When a Zr-for-Ti substitution in rhombohedral InTi2S (space group R-3m) (1 in 14) is calculated with PET-OMat-S (machine-learned potential), the substitution energy is -0.18 eV.

When As substituting for Te (site 1 of 2) in SnPtS3Te (space group Cm) (1 in 4) is calculated with rVV10, the substitution energy is 0.49 eV.

We ran DFT-PBEsol on an Al-for-Li substitution in cubic Li3Mg (space group Pm-3m) (1 in 24) (remark: doubtful) and found that its substitution energy is -0.27 eV.

We ran r²SCAN+SOC on a Ge-for-Sn substitution (site 2 of 3) in orthorhombic Sn4Cu3PdLa2 (space group C222) (1 in 12) and found that its substitution energy is 0.04 eV.

When a N-for-O substitution (site 1 of 2) in rhombohedral TaInMn2O6 (space group R3) (1 in 24) is calculated with DFT-HSE06 (remark: doubtful: it includes the strain energy of another functional's geometry), the substitution energy is 3.92 eV.

We ran PET-OMat-S (machine-learned potential) on Pb substituting for Ga (5-fold site) in PuGa6 (space group P4/nbm) (1 in 24) (remark: not the ground state) and found that its substitution energy is 0.99 eV.

When a Ni-for-Pd substitution in tetragonal PdV7 (space group I4/mmm) (1 in 4) is calculated with MACE-MPA-0 (machine-learned potential), the substitution energy is 0.23 eV.

When a W-for-Mo substitution (next to 2 Mo and 6 V) in rhombohedral Mo4V3 (space group R-3) (1 in 16) is calculated with PET-OMAD-S (machine-learned potential), the substitution energy is 0.08 eV.

When a Ga-for-Al substitution in tetragonal AlZr6Mg (space group P4/mmm) (1 in 4) is calculated with DFT-r2SCAN, the substitution energy is -0.12 eV.

When a Cu-for-Pd substitution in tetragonal Pd2Mo (space group I4/mmm) (1 in 18) is calculated with DFT-r2SCAN, the substitution energy is 0.44 eV.

We ran DFT-r2SCAN on a Ga-for-Sn substitution (next to 6 Ag and 6 Sn) in orthorhombic Sn3Ag7Au2 (space group Amm2) (1 in 9) (remark: doubtful) and found that its substitution energy is -0.43 eV.

When a Ca-for-Yb substitution (9-fold site) in orthorhombic Ag3Yb5 (space group Fmmm) (1 in 20) is calculated with DFT-PBEsol (remark: doubtful), the substitution energy is 0.04 eV.